{"formula": "amorphous multicomponent oxide with In, Ga and Zn cations in a mole ratio of 3:2:1", "case": "Ga atom (neighbours O at 1.87, 1.87 and 1.95 Å; H at 1.61 and 2.00 Å; nearest metal Zn at 3.17 Å; 1.61 Å from the defect) at an O vacancy holding two H (charge 0; as two H on metals; the missing O was bonded to 1 In, 1 Ga and 1 Zn; nearest metals Ga at 1.8 Å, Zn at 1.9 Å, In at 2.2 Å, Ga at 3.2 Å and Ga at 3.5 Å)", "xc": "HSE06 on r²SCAN geometries", "remark": "such values missed their lab check; a learned potential made the glass", "C_Q(⁷¹Ga) [MHz]": -17.8, "electric field gradient asymmetry parameter": 0.33}
{"formula": "amorphous multicomponent oxide with In, Ga and Zn cations in a mole ratio of 2:3:1", "case": "Zn atom (with a share of the trapped electrons; neighbours O at 1.96 and 2.02 Å; H at 1.84 Å; nearest metal Ga at 2.46 Å; 1.58 Å from the defect) at an O vacancy holding one H (charge -1; as H on metal; the missing O was bonded to 1 In, 2 Ga and 1 Zn; nearest metals Zn at 1.6 Å, Ga at 2.0 Å, Ga at 2.1 Å, In at 2.5 Å and Ga at 2.9 Å)", "xc": "r²SCAN", "remark": "a learned potential made the glass; it may ionize in a larger cell; metals trap two of the electrons, and in HSE06 such forms are almost never as stable as charge +1", "increase in s-electron count within the atomic sphere relative to the same atom without the defect": 0.07}
{"formula": "single Hf atom on freestanding 1H-MoTe2 monolayer with one Te vacancy in the top Te layer", "xc": "r²SCAN+rVV10", "remark": "not checked against measurements; assumes that the spin changes freely; leaving the opening costs more", "penetration barrier from above, relative to the landing site [eV]": 2.21, "activation energy for passing through the sheet from below, starting from the landing site [eV]": 2.19}
{"formula": "amorphous indium-gallium oxide (1:1 In:Ga)", "case": "In atom (bonded to 6 O at 2.09 to 2.24 Å), sample 5, generated by quenching, no defect introduced", "xc": "HSE06 on r²SCAN geometries", "remark": "such values missed their lab check, which had only other elements; a learned potential made the glass", "indium-115 quadrupolar coupling C_Q [MHz]": -173}
{"formula": "zinc-blende BAs", "case": "Ni_{B}, q = +1, n_def = 1 × 10²⁰ cm⁻³, no scattering by free carriers", "xc": "PBEsol (partly with r²SCAN force constants) + T-matrix and Boltzmann transport", "remark": "the same calculation in r2SCAN missed its lab check on dopants that give free carriers; rough, as its electronic state depends on the k-points; the force constants are rough; sensitive to a small gap between the defect's levels", "k_L (T = 300 K, boundary scattering length 20 nm) [W m⁻¹ K⁻¹]": 15.8, "k_L (T = 300 K, boundary scattering length 100 nm) [W m⁻¹ K⁻¹]": 34.8, "k_L (T = 300 K, boundary scattering length 1000 nm) [W m⁻¹ K⁻¹]": 54.6}
{"formula": "HfO2:Sn (Pca2₁, Sn on 6.25% of cation sites)", "case": "(111) film with ε_xx = ε_yy = +2% in the film plane, one Hf30Sn2O64 SQS supercell, homogeneous reversal via space group Pbcm, O atoms traversing the cation planes", "xc": "r²SCAN+rVV10", "remark": "this method missed its lab check; real films switch at far lower fields", "intrinsic coercive field from the maximum slope of the switching path, forward [MV/cm]": 17.3, "intrinsic switching field from the maximum slope of the energy path, backward [MV/cm]": 17.8}
{"formula": "an O vacancy holding one H in amorphous In-W-Zn oxide (In:W:Zn = 3:1:2)", "xc": "HSE06 (relaxed in HSE06)", "remark": "a learned potential made the glass; not checked against measurements; leaves out levels buried in the valence band", "σ of the occupied KS defect level over sites, charge -1 [eV]": 0.34}
{"formula": "m-HfO2", "case": "Co_{Hf}, 1 × 10^20 defects per cm^3, each with charge -2 and 3 unpaired electrons, no scattering by free carriers, mean over crystal directions", "xc": "r²SCAN + T-matrix and Boltzmann transport", "remark": "this method missed its lab check on dopants that give free carriers; leaves out scattering by the defect's spin or reorientation; the host's anharmonic force constants fit less well than usual", "phonon thermal conductivity at 300 K with the defect's mass mismatch but unchanged force constants [W m⁻¹ K⁻¹]": 12.4}
{"formula": "(-111)-oriented monoclinic ZrO2 after surface hydroxylation (4.5 × 10¹⁴ OH/cm² in bridging sites)", "case": "P atom (in ClP; bonded to Cl, and to 2 O of the surface) of reacted PCl3 (split into ClP (on O) and 2 × Cl (on Zr)), θ = 0.75 nm⁻²", "xc": "HSE06 ΔSCF on r²SCAN+rVV10 geometries", "remark": "its lab check passed, but had no case like this; other products may be lower", "P 2p3/2 core-level binding energy (CLBE, from the surface's pre-adsorption vacuum level, aligned to one measured peak) [eV]": 137.78}
{"formula": "InGaZnO4", "sg": "P2/m", "case": "Sn on Ga's site next to Zn on Ga's site, with its cations ordered, net spin 1 μB at charge +1 and 0 μB at charge 0", "xc": "DD-r²SCAN", "remark": "such values missed their lab check", "vertical luminescence energy for conduction-band electron capture, initial defect charge +1 [eV]": 1.95, "vertical photoionisation energy for hole release from charge state +1 [eV]": 2.14}
{"formula": "all-amorphous HfO2-on-InGaZnO4 stack", "case": "O atom (bonded to 3 Hf at 2.03 to 2.24 Å; 2.5 Å from the defect's centre; 3.3 Å into the amorphous HfO2 from the interface) at an O vacancy (charge 0; 1.9 Å into the amorphous HfO2 from the interface) in a stack", "xc": "r²SCAN ΔSCF on HSE06 geometries", "remark": "atoms' shifts narrowly missed their lab check; one small model of the interface; includes a wider rearrangement of the stack; atoms move off their sites; the carrier is trapped on other atoms nearby", "O 1s core-level shift with respect to the mean binding energy in the interior of a-HfO2 without the defect [eV]": -0.24}
{"formula": "O-vacancy defect in an a-Ga-Zn-O film composition of Ga:Zn = 1:1 (atomic)", "case": "site-averaged", "xc": "DD-PBE0 + transition-state theory with r²SCAN prefactors", "remark": "a learned potential made the glass; not checked against measurements", "log10 of the vacancy hop rate (s⁻¹), lowest-barrier hop, charge state +2, 100 °C": 1.9}